{"compound": "Sn3Ge5 (tin germanide)", "space_group": "Amm2", "system": "neutral Ge-site vacancy (site 3 of 4), supercell of 32 atoms, under germanium-rich conditions", "method": "GGA-PBE", "formation energy [eV]": 1.54}
{"compound": "Si", "space_group": "Cmcm", "system": "neutral Si vacancy (site 2 of 2), under +1% of biaxial strain in the (11-20) plane, 32-atom cell, from the pure elements", "method": "PET-OMat-S (machine-learned potential)", "formation energy [eV]": 3.29}
{"compound": "zinc-blende aluminum antimonide", "system": "neutral Sb-site vacancy, supercell of 32 atoms, under antimony-rich conditions", "method": "GGA-PBE", "formation energy [eV]": 3.72}
{"compound": "HfZr3O8 (hafnium zirconium oxide)", "space_group": "P-4m2", "system": "neutral Zr-site vacancy (site 1 of 2), 48-atom cell, chemical potentials of the pure elements", "method": "GGA-PBE", "remark": "doubtful: it includes the strain energy of another functional's geometry", "formation energy [eV]": 15.80}